Calculated properties

## Sc3PtGa2Al3 in P-62m, (10-10) surface, 11.5 Å film
HSE12 results
work function: 3.83 eV

## IrB in P4/nmm, (100) surface, 12.8 Å film
HSE06 results
work function: 5.03 eV

## trigonal Ca₂Au₆Sb in P3̄m1, no. 164, (101̄0) facet, 22.0-Å-thick slab
HSE06 results
work function: 3.74 eV

## Pr2BiO2 in I4/mmm, (101) surface, 7.6 Å film
PBEsol results
work function: 2.40 eV